Simulation summary

| Formula | Space group | System | Functional | D(E) averaged from about 0.2 eV below to about 0.2 eV above EF [states/eV per atom] | E_strained − E_unstrained [meV atom⁻¹] | Uniaxial stress σ (positive in tension) [GPa] |
|---|---|---|---|---|---|---|
| TiMoS4 | R3m | -0.8% uniaxial strain along [1-100] | rVV10 | 0.335 | 0.550 | -1.225 |